Simulation summary

crystal, symmetry, case, theory, remark, highest Γ-point phonon frequency [cm⁻¹]
tetragonal gallium aluminum phosphide (GaAl₅P₆), "P4̄m2, #115", pressure: 1 GPa, r2SCAN meta-GGA, without LO-TO splitting, 496
orthorhombic rubidium lithium fluoride (RbLi₂F₃), "Immm, #71", -, DFT (PBEsol), without LO-TO splitting, 461